compound, symmetry, system, functional, remark, result
"hexafluorobutadiene adsorbed on hydroxylated hexagonal La2O3(0001), with 10.0 OH per nm²", -, "coverage 0.83 per nm², intact", r2SCAN+rVV10, "not checked against measurements; one of several forms of this termination; the surface is metastable, as it has a lower form; a bond of the surface opens", "E_slab+ads − E_slab − E_ads,free -1.72 eV"
HCN adsorbed on α-cristobalite SiO2(101) with 4.9 single silanols per nm², -, "coverage 0.61 per nm², intact", rev-vdW-DF2//r2SCAN+rVV10, the same calculation in r2SCAN+rVV10 missed its lab check, "E_slab+ads − E_slab − E_ads,free -0.56 eV"
"amorphous multicomponent oxide with In, Ga and Zn cations in a mole ratio of 1:1:2", -, "O atom (bonded to 1 In, 2 Ga and 1 Zn at 1.89 to 2.20 Å), non-defective cell, melt-quench realization 4", LAK on r2SCAN geometries, such values missed their lab check; a learned potential made the glass, NQCC C_Q for ¹⁷O -2.29 MHz
heavily Al-doped ZnO (P6₃mc) at a doping level of 8.8×10²⁰ cm⁻³ (2.08% of Zn replaced), -, "periodically doped with neutral impurities, r2SCAN cell parameters from before doping, excluding SOC", r2SCAN meta-GGA, the same calculation in HSE06 missed its lab check, "m*_opt ∥ c (undoped host, rigid bands, same n) 0.425 m₀; optical effective mass for E ⊥ c (pure host, rigid bands, equal electron count) 0.444 m₀"
InGaZnO4, P2/m, "Hf on In's site next to a vacancy of O, with its cations ordered, on the In site with 6 O neighbours at a mean 2.19 Å and the O site with 1 Ga + 3 In neighbours at a mean 2.15 Å, net spin 1 μB at charge +2 and 0 μB at charge +1, in a metastable form at charge +1", DD-r2SCAN, one charge is never the lowest (negative U); the pair isn't bound at some charges, configuration coordinate displacement ΔQ for the +2/+1 transition 4.30 amu^½ Å; largest atomic displacement between the +2 and +1 charge states 0.25 Å
Cu(CH3CH(CH2)NC(CH3)NCH(CH3)CH3) adsorbed on Al-terminated θ-CuAl2(001), -, -, r2SCAN+rVV10//rev-vdW-DF2, the same calculation in rev-vdW-DF2 missed its lab check, "formation energy referenced to solid Cu and gas-phase CH4, NH3 and H2 6.58 eV"
zinc-blende GeSi, F-43m, "Au on Si's site, with the pure elements as reservoirs", rev-vdW-DF2 with HSE06 band edges, not checked against measurements, defect formation energy E^f for a mid-gap Fermi level 1.46 eV; favoured charge state with the Fermi energy at the middle of the band gap 0.00 e
dissociation of adsorbed SiClI3 into adsorbed SiI3 and Cl on the Ni/Si-terminated NiSi(111) surface, -, -, harmonic transition-state theory on rev-vdW-DF2, "this method missed its lab check on barriers; the path may rise further; a lower path, on which other bonds change too, may exist; only an estimate, as no saddle converged", "lg(k_fwd/s⁻¹) at 200 °C 8.8; lg(k_fwd/s⁻¹) at 300 °C 9.5; lg(k_fwd/s⁻¹) at 400 °C 9.9; log10 of the reverse rate constant in s⁻¹ at 300 °C, per site at unit coverages -6.4; log10 of the reactive sticking probability at 300 °C -1.7"
Si monovacancy near the interface between SiO2 and Si(110), -, "site with 4 bonded Si neighbours, 6.7 Å into Si from interface 1", TASK, one site in one model; a nearby site is lower; a lower state of another sort isn't counted; the same calculation in HSE06 missed its lab check, effective Hubbard correlation energy U of the defect at charge +1 0.37 eV; effective Hubbard correlation energy U of the defect at charge -1 0.02 eV
"H-passivated GaN(000-1), except at the reaction site", -, "reaction CH3* + H* → CH4(g) (recombinative desorption) at two neighbouring top atoms (N-CH3 and N-H), three out of four top-layer atoms carry H, 1.05 nm² simulation cell", r2SCAN+rVV10, the saddle covers only part of the step, transition-state Bader charge of the reacting H atom 0.26 e; transition-state Bader charge of the reacting C atom -0.12 e
the reaction Ta(Cp)* → Ta* + (Cp)* on Al-terminated Al3Ta(110), -, -, harmonic transition-state theory on RPBE//rev-vdW-DF2, -, "lg(k_fwd/s⁻¹) at 200 °C -15.4; lg(k_fwd/s⁻¹) at 300 °C -10.4; lg(k_fwd/s⁻¹) at 400 °C -6.9; log10 of the reverse rate constant in s⁻¹ at 300 °C, per site at unit coverages 8.1"
gas-phase ion-pair dissociation e⁻ + SiO(OH)2 → Si(OH)2⁺ + O⁻ + e⁻, -, -, PBE0-D3(BJ)//ωB97X-D3(BJ), not checked against measurements, 0 K thermochemical limit for the reaction 13.18 eV
4H-carborundum, P63mc, "F dopant on a C site (F_C), cubic-like C lattice site (k), N↑ − N↓ = 0 at charge +3 and 1 at charge +2 (moments in μB), local-minimum but not lowest-energy structure at charge +3", DD-r2SCAN, one charge is never the lowest (negative U), trap level Et − Ev (3+/2+) 1.30 eV; trap depth Ec − Et (3+/2+) 2.20 eV
dissociation step *MoH(CO)3 → *MoH(CO)2 + *CO on the (110) facet of Mo, -, -, harmonic transition-state theory on optB88-vdW//rev-vdW-DF2, the same calculation in rev-vdW-DF2 missed its lab check on barriers, "lg(k_fwd/s⁻¹) at 200 °C 10.6; lg(k_fwd/s⁻¹) at 300 °C 11.0; lg(k_fwd/s⁻¹) at 400 °C 11.2; log10 of the reverse rate constant in s⁻¹ at 300 °C, per site at unit coverages 8.8"
isolated slab with 4 metal-atom layers built from bulk ferroelectric Pca21 ZrO2 in the (011) orientation, -, "P ∥ c, F⁻(ads) on the P+ face and substitutional F_O on the P− face, 1 of each per 38 Å² cell", r2SCAN+rVV10, not checked against measurements, "mean bond length of F bound to 1 cation (at the polarization's positive face) 1.91 Å; mean Bader charge of F bound to 1 cation (at the polarization's positive face) -0.69 e; mean cation–O bond length for 2-coordinate O on the positively polarized surface 1.98 Å; avg. Bader charge of O (CN = 2, +P surface) -1.25 e; mean cation–O bond length for 3-coordinate O on the positively polarized surface 2.11 Å; avg. Bader charge of O (CN = 3, +P surface) -1.29 e"
gaseous tris(dimethylamino)phosphine (P(NMe2)3), -, "N atom (bonded to 2 C and P; one of 3 alike), single molecule in vacuum", r2SCAN on r2SCAN+rVV10 geometries, -, "Q_Bader of N (ground state) -1.52 e; QTAIM charge of N in the presence of the core hole, including the hole's charge -1.32 e"
fluorine interstitial in the subsurface region of W(110), -, "1.8 fluorine atoms per nm², in the most stable of the sites lying 2.15 to 4.3 Å under the surface", rev-vdW-DF2, -, Δz of F from the topmost clean-surface atoms (positive outward) -3.71 Å; F–W nearest-neighbour distance 2.04 Å; F Bader charge -0.83 e
free-standing rutile (P42/mnm) TiO2(100) slab with 6 cation layers, -, "double-sided adsorption, 8 H2O per side per (2×2) cell of 54 Å²", one-shot HSE06 on r2SCAN+rVV10 orbitals and geometries, not checked against measurements; these methods wrongly put other TiO2 phases below rutile, excess energy over bulk rutile (space group P42/mnm) and isolated H2O at 0 K -215.5 meV per cation
third transition state in the aqueous cleavage of the Si-Si bond of Si(SiH3)(OH)F-SiH3 (a cluster model of silicon) by F⁻, -, "3 further explicit waters, etchant at 1 mol/L, associative path; at this point: 2 H transfers", B3LYP-D4/C-PCM, -, Si-Si bond distance (bond to the leaving group) 4.089 Å; absolute value of the imaginary frequency 1182 cm-1
β-Si3N4, P63/m, "interstitial H next to interstitial O, net spin 1 μB at charge 0 and 0 μB at charge -1, in a metastable form at charge 0", HISS, "one charge is never the lowest (negative U); such barriers missed their lab check, and real ones can be far lower", "Marcus-theory energy barrier to electron capture, initial charge 0 2.11 eV; Marcus barrier for hole capture in charge state -1 0.00 eV"
rhodium interstitial in amorphous SiO2, -, "in the +2 charge state, mean over the most stable site of each cell", r2SCAN meta-GGA, a learned potential made the glass, Bader charge on the Rh atom 1.12 e; total magnetization 1 μB
wurtzite BeO with Mg on 50% of the cation sites, -, "stress-free, one quasi-random Be24Mg24O48 cell", r2SCAN meta-GGA, not checked against measurements, k_t² 23.2 %
Ca-doped rock-salt MgO (4 Ca replacing Mg in 16 formula units), -, "single quasi-random supercell, zero stress", r2SCAN+rVV10, not checked against measurements, energy relative to 0.75 rock-salt MgO + 0.25 rock-salt CaO 182.9 meV per formula unit
sapphire (aluminium oxide), -, "Cr dopant on an Al site (Cr_Al), charge 0, spin 3/2, about C3 symmetry, nucleus: Al with 6 O at 1.85 to 1.97 Å, 3.49 Å from the atom with the most spin, mean of 3 alike", DD-PBE0 on HSE06 geometries, the isotropic part lacks core polarization, isotropic hyperfine parameter a for ²⁷Al 1.41 MHz; ²⁷Al anisotropic hyperfine constant b (A∥ = a + 2b) 0.55 MHz